DFT results

r2SCAN run on Ta₂Ir₈Si in P4/mmm, no. 123, (112)-oriented surface finished: work function = 5.15 eV